crystal & case & theory & average nearest-neighbor distance ⟨d_NN⟩ [Å] & geometric thickness (center to center of the outermost atoms) [Å] & cell parameter a [Å] & cell length b [Å] & average Zr-site bond length (6 nearest neighbors) [Å] \\
\hline
Zr2PtS3Se3 & sheet & DFT (PBE) & 2.526 & 3.446 & 3.708 & 18.45 & 2.645 \\